formula & symmetry & theory & compression modulus [GPa] \\
\hline
cubic MoV₂ & Fd3̄m, cubic & r²SCAN & 226 \\